{"compound": "Ta2RhAu3", "space_group": "Pm, No. 6", "method": "PET-OMat-S (machine-learned potential)", "highest zone-center phonon frequency of the computed cell [cm⁻¹]": 174.9, "ΔE_mix vs. Cmcm TaRh2 and Cmcm TaAu2 [meV/atom]": 26.37}
{"compound": "CaAgCl3", "space_group": "P-31m, No. 162", "method": "r²SCAN", "heat of formation [eV/atom]": -1.87}
{"compound": "Ti3Co2Cu", "space_group": "P4/mmm, No. 123", "system": "-1.5% (001) biaxial strain", "method": "r²SCAN", "net magnetization [μ_B/atom]": 0.18}
{"compound": "Hg4SSeTe2", "space_group": "I-42m", "system": "-1.2% uniaxial strain along [110]", "method": "PET-OMat-S+D3(BJ) (machine-learned potential)", "E_strained − E_unstrained [meV/atom]": 0.520, "axial stress under uniaxial loading (tensile positive) [GPa]": -0.462}
{"compound": "PtN2O2", "space_group": "R-3m, No. 166", "system": "+1.5% (0001) biaxial strain", "method": "r2SCAN+D3(BJ)", "E_strained − E_unstrained [meV/atom]": 4.368, "direction-averaged in-plane stress σip (positive for tension) [GPa]": 3.742}
{"compound": "Cd3Hg3Se2Te4", "space_group": "Cm", "system": "+1.2% uniaxial strain along [010]", "method": "CAM-B3LYP", "calculated E_gap [eV]": 2.96}
{"compound": "TaCu3", "space_group": "Fm-3m, No. 225", "method": "GGA-PBEsol", "bulk modulus B0 [GPa]": 195}
{"compound": "Y6Al2CrN3", "space_group": "C2/m, No. 12", "method": "HSEsol", "remark": "not the ground state", "calculated E_gap [eV]": 0.00}
{"compound": "Rh2CuAl", "space_group": "P4/mmm", "method": "MS2", "mean density of states in a window of roughly ±0.2 eV centred on EF [states/eV per atom]": 0.950, "mean Fermi speed [10⁵ m/s]": 2.946}
{"compound": "Ba2Se3S", "space_group": "P1, No. 1", "method": "GGA-PBEsol", "bulk modulus B0 [GPa]": 37}
{"compound": "MoWGe2Si2", "space_group": "Cmmm, No. 65", "method": "GGA-PBEsol", "mean density of states in a window of roughly ±0.2 eV centred on EF [states/eV per atom]": 0.148, "shear modulus (VRH average) [GPa]": 173.3, "Young's modulus (Voigt–Reuss–Hill average) [GPa]": 405.7, "direction-averaged Drude plasma frequency [eV]": 2.545, "direction-averaged resistivity scaling figure of merit (ρ0λ) [10⁻¹⁶ Ω m²]": 46.89, "VRH Poisson's ratio": 0.171}
{"compound": "Cd5BeS4Se2", "space_group": "Pmm2, No. 25", "method": "SevenNet-0 (machine-learned potential)", "volume per atom [Å³ per atom]": 25.1}
{"compound": "Sr2Cu", "space_group": "I4/mcm, No. 140", "method": "GGA-PBEsol", "in-plane ρλ product [10⁻¹⁶ Ω m²]": 19.72, "c-axis resistivity–mean free path product [10⁻¹⁶ Ω m²]": 17.75, "VRH Poisson's ratio": 0.288, "longitudinal acoustic velocity (polycrystalline average) [km/s]": 3.096, "polycrystalline transverse sound velocity [km/s]": 1.690, "Debye temperature (elastic) [K]": 173.9}
{"compound": "C40 VSi2", "lab value": "formation enthalpy -125.6 kJ/mol (hexagonal)", "method": "SevenNet-l3i5 (machine-learned potential)", "heat of formation [eV/atom]": -0.50}
{"compound": "AuAs", "space_group": "Cmcm, No. 63", "method": "r²SCAN", "electron-phonon resistivity at 300 K [μΩ·cm]": 20.6}
{"compound": "ZrMo5Ge2", "space_group": "P-4m2, No. 115", "method": "HSE", "calculated E_gap [eV]": 0.00}
{"compound": "Pd2B", "space_group": "Pnnm, No. 58", "system": "-1% uniaxial deformation along [001]", "method": "HSE", "calculated E_gap [eV]": 0.00}
{"compound": "MgIn2SeS3", "space_group": "P1, No. 1", "system": "+1.2% uniaxial deformation along [100]", "method": "GGA-PBEsol", "total (electronic + ionic) dielectric constant": 9.1}
{"compound": "Sr2ScLaIr", "space_group": "P4/mmm, No. 123", "method": "r²SCAN", "ρ [g/cm3]": 4.805, "⟨dNN⟩ [angstrom]": 3.077, "a-axis length [angstrom]": 5.909, "length of lattice vector c [angstrom]": 5.456, "average Sc-site bond length (12 nearest neighbors) [angstrom]": 4.074}
{"compound": "AlBAsSb", "space_group": "Pmm2, No. 25", "system": "+4.5% uniaxial deformation along [001]", "method": "BEEF-vdW", "volume per atom [Å³ per atom]": 21.9}
{"compound": "Mg5SSe4", "space_group": "Immm", "system": "+3.6% uniaxial strain along [010]", "method": "PBEsol+D3(BJ)", "calculated direct gap Eg,dir [eV]": 1.924}
{"compound": "BaSrSn2N4", "space_group": "I-4, No. 82", "system": "-1% uniaxial deformation along [110]", "method": "DSH+SOC", "calculated E_gap [eV]": 2.69}
{"compound": "MgHgSeTe", "space_group": "Cm, No. 8", "method": "HISS", "effective mass of electrons [m_0]": 0.11}
{"compound": "Fr4AuBr3", "space_group": "Cmmm, No. 65", "method": "r2SCAN+SOC", "effective mass of electrons [m_0]": 0.58}
{"compound": "RuAl2", "space_group": "Fddd, No. 70", "method": "r²SCAN", "remark": "without LO-TO splitting", "top zone-centre optical mode [cm⁻¹]": 477}
{"compound": "GaAl3N3As", "space_group": "Pm, No. 6", "method": "HSE", "calculated E_gap [eV]": 0.00}
{"compound": "AgCuS", "space_group": "Cmcm, No. 63", "method": "GGA-PBEsol", "remark": "without LO-TO splitting", "top zone-centre optical mode [cm⁻¹]": 312}
{"compound": "SrTiO3", "space_group": "P2_1/m, No. 11", "system": "+3% uniaxial deformation along [001]", "lab value": "unstrained SrTiO3 (cubic perovskite): smallest direct gap 3.75 eV (298 K, Gamma-Gamma)", "method": "HSE", "calculated direct gap Eg,dir [eV]": 5.857}
{"compound": "Ba2AgN", "space_group": "R3m, No. 160", "method": "WC", "effective mass of electrons [m_0]": 0.23}
{"compound": "purple plague (AuAl2)", "space_group": "Fm-3m, No. 225", "system": "+1.2% (001) biaxial strain", "method": "EAM (force field)", "lowest Γ-point phonon frequency excluding acoustic modes (imaginary reported as negative) [cm⁻¹]": 166.4}
{"compound": "Pt2Au", "space_group": "Fmmm, No. 69", "method": "EAM (force field)", "volume per atom [Å³ per atom]": 15.8}
{"compound": "TiPtZnIn", "space_group": "F-43m, No. 216", "system": "at the lattice parameters of TiNiZnIn", "method": "r²SCAN", "lowest Γ-point phonon frequency excluding acoustic modes (imaginary reported as negative) [cm⁻¹]": 128.0}